Crystal & System & Method & Remark & Quadrupole coupling C_Q of ⁷¹Ga [MHz] \\
\hline
amorphous gallium-zinc oxide (2:1 Ga:Zn) & Ga atom (bonded to 4 O at 1.80 to 1.90 Å) (the higher in coupling of 2 such), pristine structure from quench run 6 & LAK on r²SCAN geometries & such values missed their lab check; a learned potential made the glass & 24.1 \\
amorphous gallium-zinc oxide (5:1 Ga:Zn) & Ga atom (bonded to 4 O; 3.28 Å from the defect) at an O vacancy (charge +2; the missing O was bonded to 3 Ga; nearest metals Ga at 1.8 Å, Ga at 1.9 Å, Ga at 2.6 Å, Ga at 3.2 Å and Ga at 3.3 Å) & HSE06 on r²SCAN geometries & such values missed their lab check; a learned potential made the glass; includes a lasting rearrangement of the glass; the sign means little, as η is near 1 & 15.2 \\